* 2×1 reconstruction of the clean Si(001) surface, reaction Ge2H6(g) → GeH3* + GeH3* (dissociative adsorption; the two halves go to facing atoms of two dimer rows) at whichever two nearby dimer atoms give the lowest path (bare Si and bare Si), lateral cell area of 2.36 nm²: RPBE//r2SCAN+rVV10 (remark: not checked against measurements) adsorption energy before reaction (negative if bound) 0.06 eV, reaction energy (from the separated reactants to the product, at the best site found) -1.74 eV
* amorphous SiO2 with an areal fluorine density of 4.1 atoms/nm², etch step (*O)2SiF2 + H2O(g) → (*O)SiF2(OH) + *OH (H2O breaking the Si-O back bond), reacting Si: initial d(Si-F) = 1.56, 1.58 Å, d(Si-O) = 1.60, 1.61 Å, 1.61 Å bond broken, 1.45 nm² supercell: HSE06-D3(BJ)//r2SCAN+rVV10 (remark: not checked against measurements; one patch of a glass that a learned potential made; one site of one small amorphous model; the surface is metastable, as it has a lower form) adsorption energy before reaction (negative if bound) -0.30 eV, reaction energy (from the separated reactants to the product) -0.05 eV, reaction energy (from the separated reactants to the product, at the best site found) -0.27 eV